Formula & Symmetry & Case & Theory & Formation energy [eV] \\
\hline
tetragonal Ti2PdSi2 & P4/mbm & neutral Pd vacancy defect, 30-atom cell, from the pure elements & PBEsol & 3.22 \\